- tetragonal CoGe2 (cobalt digermanide) (space group I4/mcm): PBEsol+DMFT long-time d-shell moment in the paramagnet (maximum over sites) 0.097 Bohr magnetons, max. d-shell μ_inst 1.378 Bohr magnetons, quasiparticle mass renormalization 1.248
- RhCoNi2Al4 (space group Amm2): r2SCAN average DOS within approximately ±0.2 eV of the Fermi level 0.403 states/eV per atom, spin polarization near the Fermi level -0.47 %, largest local spin magnetic moment μ_spin 0.959 Bohr magnetons
- orthorhombic C12H8O4S4 (space group C2221), biaxially strained by -2.4% in the (001) plane: sX-LDA calculated smallest direct gap 2.004 eV
- Mn5PtPdNi3 (space group Amm2): HSE12s total magnetic moment per atom 2.4 Bohr magnetons per atom